DFT results

- bare Ir(111) surface, ordered monolayer of the carboxylic acid C12H22O2 (R-COOH → RCOO* + ½ H2, R = undec-10-enyl), 5.24 molecules/nm², 1 per cell: r2SCAN+rVV10 on rev-vdW-DF2 geometries (remark: not checked against measurements) surface work function prior to functionalisation 5.64 eV
- sinoite (disilicon dinitride oxide), complex of Al on the Si site and P on the Si site, charge +1, spin 1/2, about C1 symmetry, nucleus: Si with 1 O at 1.61 Å and 3 N at 1.70 to 1.77 Å, 1.77 Å from the atom with the most spin: HSE N↑ − N↓ in the atom's Voronoi cell -0.006 electrons, Ns↑ − Ns↓ in the atom's PAW sphere -0.003 electrons, p-projected spin magnetization within the atom's PAW sphere -0.009 electrons, d-projected spin magnetization within the atom's PAW sphere 0.001 electrons
- Si₀.₅Ge₀.₅(100)-(2×1) with one H per dimer atom plus 6.5 additional O per nm², recoil ejection of SiO from the surface, collective outward surface-normal recoil of 17.73 eV on SiO with its co-shared ligands, 1 Si-Ge, 2 Si-O and 1 O-Si substrate bonds, Si 2.45 Å below the highest atom, 1.22 nm² cell, 0 K, one trajectory: r2SCAN molecular dynamics increase in potential energy at t = 80.94 fs 12.80 eV, increase in potential energy at t = 103.4 fs 13.50 eV, increase in potential energy at t = 125.9 fs 12.46 eV
- amorphous In-Ga-O with In:Ga = 1:5, Ga atom (bonded to 4 O; 3.91 Å from the defect) (the higher in shift of 2 such) at an O vacancy (charge +2; the missing O was bonded to 3 Ga; nearest metals Ga at 1.9 Å, Ga at 1.9 Å, Ga at 2.0 Å, Ga at 3.5 Å and Ga at 3.6 Å): r²SCAN (remark: not checked against measurements; a learned potential made the glass; without the cell's charged background, about 0.2 eV higher per unit of positive charge; with the core hole its sign may differ) ΔEB(Ga 1s, initial state) with respect to the pristine-film Ga average 0.43 eV, initial-state Ga 1s core-level binding energy shift relative to the same atom in the defect-free structure 0.36 eV
- (0001) LaF₃, reaction La* + 3 F* + 2 PEt3(g) → La vacancy + LaF3(PEt3)2(g) at a top La atom (originally bonded to 9 F), A = 1.33 nm² per surface cell: r2SCAN+rVV10 (remark: not checked against measurements) energy of the overall reaction per atom removed 4.55 eV
- F-43m phase of BAs with Be-for-B substitution at 3.12% of the B positions (doping level 1.1×10²¹ cm⁻³), neutral dopants in a periodic supercell, undoped r2SCAN lattice parameters, without SOC: TASK on r2SCAN geometries (remark: not checked against measurements) theoretical bandgap of the undoped material 1.574 eV
- amorphous phase of In-Ga-Zn-O with 10:1:1 cation stoichiometry, O atom (neighbours In at 2.04 Å (which has 5 O), In at 2.07 Å (5 O), In at 2.15 Å (6 O); 2.74 Å from the defect) at an O vacancy holding one H (charge -1; as H on metal; the missing O was bonded to 3 In and 1 Zn; nearest metals In at 2.1 Å, In at 2.1 Å, Zn at 2.2 Å, In at 2.6 Å and Zn at 3.7 Å): HSE06 ΔSCF on r2SCAN geometries (remark: not checked against measurements; a learned potential made the glass; it may ionize in a larger cell; metals trap two of the electrons, and in HSE06 such forms are almost never as stable as charge +1; without the cell's charged background, about 0.2 eV higher per unit of positive charge) ΔBE(O 1s) relative to the O mean in the defect-free film -0.28 eV
- ZnTe (zinc telluride) (space group F4̄3m, no. 216), S replacing Te at a full screw dislocation, Burgers vector 1/2⟨110⟩, line along ⟨110⟩, lowest-energy core found, one defect per 17.3 Å of dislocation line: r²SCAN shortest bond length of S at the dislocation core in the 0 charge state 2.22 Å, net atomic charge of S at the dislocation core from Löwdin population analysis, charge state 0 -1.08 e, core-centre distance of the minimum-energy site, charge 0 1.2 Å, Voronoi excess volume, before segregation, of its most favourable core site at charge 0 9.9 %